DFT results

* BaMgSbF (space group P4/nmm): r2SCAN+rVV10 (remark: without LO-TO splitting) top optical phonon 292 cm⁻¹